Computed values

1. Hf2TiRu4Al [Pmmm]: PBEsol density of states within about 0.4 eV of the Fermi level 0.366 states/eV per atom, shear modulus (Hill average) 107.1 GPa, Young's modulus (Hill average) 276.4 GPa, highest zone-centre vibration of the computed cell 305.4 cm⁻¹, energy of mixing from Hf3Ru4Al and Ti3Ru4Al in the Pmmm structure 18.51 meV/atom, Poisson's ratio (Hill average) 0.290
2. IrSr₃LiO₆ [R-3c], Co at the Ir position, 1 in 4: PBEsol density of states within about 0.4 eV of the Fermi level 0.373 states/eV per atom, spin polarisation near the Fermi level -54.50 %, net spin moment of the cell 7.997 μB, largest spin moment on one atom 1.043 μB
3. ZrScN₂ [P4/mmm]: PBEsol density of states within about 0.4 eV of the Fermi level 0.221 states/eV per atom
4. Co₂Y₅Si [Fmmm]: PBEsol density of states within about 0.4 eV of the Fermi level 1.026 states/eV per atom